r2SCAN+rVV10 predicts that a surface O atom (bonded to 2 Si; 1.4 Å below the adsorbate-free surface's top heavy atom) beside reacted H2O2 (split into 2 × OH (on Si)) on Si(100)-(2×1) with every dimer capped by one OH and one H, the OH groups aligned on one side of the row (coverage 0.85 per nm²) (remark: other products may be lower) has an O-Si bond length (min) of 1.63 Å and a distance from O to its farthest bonded Si neighbor of 1.66 Å.
r2SCAN+rVV10 predicts that a surface O atom (bonded to 2 Si, and to Y of the adsorbate; 1.7 Å below the adsorbate-free surface's top heavy atom) beside the adsorbed product of the step Y-O-H* + HfCl4 → Y-O-HfCl3* + HCl (earlier: YCp3 binds at O-H and loses Cp as CpH, then H2O replaces the grafted group's Cp with OH, releasing CpH (twice)) on SiO2(101) (α-cristobalite, single SiOH: 4.9 nm⁻²) (coverage 0.61 per nm²) (remark: one OH had gained or lost an atom beforehand, which the equation doesn't show; the product may have lower forms) has an O-Si bond length (min) of 1.64 Å, a distance from O to its farthest bonded Si neighbor of 1.65 Å and an O–Y(ads) bond length of 2.70 Å.